Computed values

intermetallic ZrCoNiZn (space group F-43m), -0.5% uniaxial strain along [111]; LDA; volume: 13.0 Å³ per atom
B4CO4 (space group I-4); PBEsol; volume: 6.7 Å³ per atom
ZnAsP (space group I212121); AM05; volume: 19.4 Å³ per atom
lanthanum cobalt iridium germanide (LaCoIrGe2) (space group I-4m2); BLYP; volume: 19.4 Å³ per atom
L11 PtCu (space group R-3m), at 6 GPa; TM; volume: 13.1 Å³ per atom
ordered Ge0.5Si0.5O2 (space group P2/c); PET-OMAD-S (machine-learned potential); volume: 8.4 Å³ per atom
Cs2GeCl5I (space group I4mm), +1.5% biaxial strain in the (110) plane; PBEsol; volume: 32.4 Å³ per atom
intermetallic MgYCu2 (space group P63/mmc); r²SCAN; volume: 18.5 Å³ per atom